Computed values

| crystal | space group | case | functional | remark | result |
|---|---|---|---|---|---|
| tetragonal Ba<sub>2</sub>RuFeO<sub>6</sub> | P4/mmm | ordering with P4/mmm symmetry, 67% of pairs unlike | GGA-PBEsol | doubtful | energy relative to the ordered Fm-3m structure -8.491 meV/atom |
| hexagonal strontium digallide | P6/mmm | - | GGA-PBEsol | - | Debye temperature (elastic) 294.0 K |
| Cd3MgS2Te2 | R3m | - | GGA-PBEsol | - | ΔH<sub>f</sub> -0.60 eV/atom |
| tetragonal Ru<sub>2</sub>MoNiAl<sub>4</sub> | P4mm | - | r²SCAN | - | average DOS within approximately ±0.2 eV of the Fermi level 0.584 states/eV per atom |